Computed values

Q: What does PBEsol0 give for Ca3SnPb2Se6 (space group C2/m) (remark: doubtful: it includes the strain energy of another functional's geometry)?
A: The enthalpy of mixing ΔH$_{mix}$ from the P4/mmm end members CaPbSe$_{2}$ and CaSnSe$_{2}$ is 0.684 meV/atom.